Computed values

Compound & Space group & Case & Method & Result \\
\hline
Ta$_4$MoS$_{10}$ & R3m, #160 & on the lattice of Ta4MoSe10 & r²SCAN+rVV10 & mean density of states in a window of roughly ±0.4 eV centred on E$_F$ 0.533 states/eV per atom \\
Au$_2$InPd$_7$Sn$_2$ & Cm, #8 & - & LDA & mean density of states in a window of roughly ±0.4 eV centred on E$_F$ 0.449 states/eV per atom \\
Ta$_8$GaP$_3$ & P422, #89 & - & SCAN & mean density of states in a window of roughly ±0.4 eV centred on E$_F$ 0.524 states/eV per atom \\
In$_5$Te$_6$ & C2/m, #12 & -4.5% biaxial strain in the (010) plane, other dimensions held & HSE & mean density of states in a window of roughly ±0.4 eV centred on E$_F$ 0.238 states/eV per atom; strain energy 37.80 meV/atom; mean in-plane stress σ$_∥$ (positive = tensile) -5.026 GPa \\
ordered NiGeTe$_{0.5}$Se$_{0.5}$ & P2$_1$, #4 & - & LDA & mean density of states in a window of roughly ±0.4 eV centred on E$_F$ 0.350 states/eV per atom \\
NbMo$_2$Mn$_6$Si$_3$ & C2/m, #12 & - & HISS & mean density of states in a window of roughly ±0.4 eV centred on E$_F$ 0.561 states/eV per atom \\
CsTlTcFCl$_5$ & P4$_2$mc, #105 & - & SCAN+rVV10 & mean density of states in a window of roughly ±0.4 eV centred on E$_F$ 0.873 states/eV per atom \\
Ta5NbS8 & Pm & at 4.5 GPa & vdW-DF-cx & mean density of states in a window of roughly ±0.4 eV centred on E$_F$ 0.385 states/eV per atom \\
Sb$_3$Se$_4$ & P6$_3$/m, #176 & - & r²SCAN+SOC & mean density of states in a window of roughly ±0.4 eV centred on E$_F$ 0.426 states/eV per atom \\
Ti$_8$Co$_4$SnSb$_3$ & Cm, #8 & - & GGA-PBEsol & mean density of states in a window of roughly ±0.4 eV centred on E$_F$ 0.870 states/eV per atom \\
Ti2Rh2Co2ZnAl & Pmmm & - & r²SCAN & mean density of states in a window of roughly ±0.4 eV centred on E$_F$ 0.573 states/eV per atom; relative energy E$_{rel}$ (reference: P-4m2 ordering) 5.106 meV/atom \\
ordered ScTi$_3$As$_{0.5}$P$_{1.5}$ & Amm2, #38 & - & WC & mean density of states in a window of roughly ±0.4 eV centred on E$_F$ 0.799 states/eV per atom \\